Simulation summary

We ran HSE06 ΔSCF on r2SCAN geometries on the complex formed by an interstitial Cu atom and Ga replacing Al in α-alumina (charge +1, atom: Ga with 6 O at 1.87 to 2.12 Å, part of the defect) (remark: such values missed their lab check, which had only other elements) and found that its Ga 2p binding energy minus that of gallium substituting for aluminum in charge state 0 is 0.59 eV.

When the reaction Rh(acac)(cod)* → Rh(cyclo[CH2CH2CHCHCH2CHCHCH])(acac)* + H* on Rh(211) precovered with 7.9 NH per nm² (1.78 nm² cell, acac: acetylacetonate, cod: 1,5-cyclooctadiene) is calculated with harmonic transition-state theory on RPBE//rev-vdW-DF2 (remark: the surface itself rearranges; may be too fast, as any rise to the separated fragments isn't counted; the reactant is unbound in this method, so this means little), the decadic logarithm of the forward rate coefficient in s⁻¹ at 200 °C is -4.1, the decadic logarithm of the forward rate coefficient in s⁻¹ at 300 °C is -1.2 and the decadic logarithm of the forward rate coefficient in s⁻¹ at 400 °C is 0.9.